At the PBEsol level, a single In adatom at an A step (with a square microfacet) of Hf(0001) shows an energy at the step's foot relative to the terrace of -0.585 eV.
According to RPBE, a single adatom of Co at a step of type A (square microfacet) on Ru(0001) has an energy at the step's foot relative to the terrace of -0.828 eV.
At the PBEsol level, a single adatom of Mo at a step of type A (square microfacet) on Os(0001) shows an energy at the step's foot relative to the terrace of -1.513 eV.
According to RPBE, a single molybdenum adatom at a close-packed step of Pt(100) (remark: the adatom is metastable, as it's lower once it enters or rearranges the surface; functionals disagree on its spin) has an energy at the step's foot relative to the terrace of -0.253 eV.
According to r2SCAN+rVV10, an adsorbed Ta monomer at a type-B step (triangular microfacet) on Al(111) (remark: the adatom is metastable, as it's lower once it enters or rearranges the surface; the adatom is partly embedded, or the surface buckles under it) has an energy at the step's foot relative to the terrace of -1.712 eV.
At the r2SCAN+rVV10 level, a single Zr adatom at a close-packed step of V(110) shows an energy at the step's foot relative to the terrace of -0.649 eV.